First-principles data

Cu3CdMgSi (space group P63mc, no. 186); GGA-PBEsol (remark: doubtful); density of states N(E) averaged over approximately E_F ± 0.4 eV 0.226 states/eV per atom
SnNiMn (space group F-43m, no. 216), (110) surface plane, 10.2 Å film; SevenNet-0 (machine-learned potential); E_surf 1.1 J/m²
Heusler GaCo2Ta, (110) surface plane, 4.2 Å film; HSE (remark: doubtful: it includes the strain energy of another functional's geometry); E_surf 2.5 J/m²
Pd3Si (space group I-4); MACE-MPA-0 (machine-learned potential); arithmetic mean of the Voigt and Reuss shear moduli 28.80 GPa; VRH Young's modulus 81.50 GPa; elastic stiffness coefficient c11 181.8 GPa; elastic stiffness coefficient c12 166.7 GPa; elastic stiffness coefficient c13 131.7 GPa; elastic stiffness coefficient c33 214.3 GPa
CuZr2As4 (space group P-4m2, no. 115), neutral antisite Zr on the Cu sublattice, 28-atom cell; SG4; density of states N(E) averaged over approximately E_F ± 0.4 eV 0.333 states/eV per atom
chalcopyrite SnZnP2 (space group I-42d, no. 122), Ni-for-Sn substitution, 1 in 10; LDA (remark: doubtful); net spin magnetic moment per cell 0.216 μ_B; maximum local spin moment 0.092 μ_B
PdSe6I2 (space group P-1, no. 2), freestanding sheet, 2 layers; EV93; theoretical E_g^dir 1.220 eV
Zn4VTi (space group P4/mmm, no. 123), (110) surface plane, 3.8 Å film; PBEsol+SOC; work function Φ 4.3 eV
InPd2Dy (space group Fm-3m, no. 225); r²SCAN; density of states N(E) averaged over approximately E_F ± 0.2 eV 2.199 states/eV per atom; ⟨v_F⟩ 1.819 10⁵ m/s; degree of spin polarisation around E_F -77.98 %; maximum local spin moment 4.733 μ_B
Ga3InCu (space group P21/m, no. 11), (010) surface plane, 3.9 Å film; HSE (remark: doubtful: it includes the strain energy of another functional's geometry); E_surf 0.7 J/m²
KNaGdTaO5 (space group P4/nmm), Se substituting for O (6-fold site), 1 in 20; HSE; theoretical largest gap near E_F 4.750 eV; theoretical energy of the lowest unoccupied state relative to the highest occupied state 4.750 eV; net spin magnetic moment per cell 28 μ_B; maximum local spin moment 6.952 μ_B
Ge-I, substitutional Li atom, 1.85% Li; GGA-PBEsol; density of states N(E) averaged over approximately E_F ± 0.4 eV 0.131 states/eV per atom
BaIrGe (space group P213); r²SCAN; density of states N(E) averaged over approximately E_F ± 0.4 eV 0.580 states/eV per atom
RhIrFeSc (space group F-43m, no. 216), (110) surface plane, 4.4 Å film; PBEsol+SOC; density of states N(E) averaged over approximately E_F ± 0.2 eV 1.031 states/eV per atom; maximum local spin moment 2.781 μ_B; maximum magnitude of the site-projected orbital moment 0.076 μ_B
Cd2KCsP2 (space group P-3m1, no. 164), (11-20) surface plane, 6.6 Å film; HSE; ionization potential 4.0 eV
LaCaAsSe (space group R3m, no. 160), (11-20) surface plane, 6.4 Å film; GGA-PBEsol; E_surf 1.1 J/m²